A sheet of Hf2Se3S (+1.6% uniaxial strain along a shortest lattice vector) was studied in PBE0@PBE, where its calculated band gap equals 2.02 eV.
ordered Ta<sub>0.875</sub>Nb<sub>0.125</sub>C in C2/m ((001) biaxial strain, ε<sub>∥</sub> = +2%, ε<sub>⊥</sub> = 0) was studied in DFT (PBE), where its calculated band gap equals 0.00 eV.
Within HSE06@PBE, 6H-ZnS in P6<sub>3</sub>mc ((0001)-plane biaxial strain: -0.8%) is found to have a calculated band gap of 3.44 eV. In the lab, unstrained ZnS (6H, P63mc) shows a band gap of 3.84 eV.
Within DFT (PBEsol), HfMo2N3 in C2/m (+1.6% biaxial strain in the (010) plane) is found to have a calculated band gap of 0.00 eV.
HfZrTi2O8 in C222 (-2% biaxial strain in the (100) plane) was studied in DFT (PBEsol), where its calculated band gap equals 2.17 eV.
Within DFT (PBE), C15 MgZn<sub>2</sub> in Fd-3m (relaxed from the R32 structure) is found to have a calculated band gap of 0.00 eV. When MgZn2 (phase not stated) is measured, the band gap is 0 eV (metallic, no gap).
Within HSE06@PBE, a sheet of Hf2Zr3S10 (+1.2% biaxial strain in its plane) is found to have a calculated band gap of 2.36 eV.
Ag1 Cu1 Ti2 in P4mm ((001)-plane biaxial strain: +1.5%) was studied in DFT (PBEsol), where its calculated band gap equals 0.00 eV.
O6 Pb2 Sn1 Ti1 in Fm-3m (+1% [001] uniaxial strain) was studied in TPSS, where its calculated band gap equals 2.50 eV.
wurtzite BP in P6<sub>3</sub>mc was studied in HSEsol, where its calculated band gap equals 1.56 eV. When BP (zinc blende, F-43m) is measured, the band gap is 2.0 eV.
Within GFN1-xTB (tight binding), S2 W1 in P6<sub>3</sub>/mmc ((0001)-plane biaxial strain: +2.4%) is found to have a calculated band gap of 1.32 eV. When S2 W1 (P63/mmc) is measured, the band gap is 1.3 eV (single crystal, p-type).
VCoB2 in I-4m2 (at 5 GPa) was studied in r2SCAN meta-GGA, where its calculated band gap equals 0.00 eV.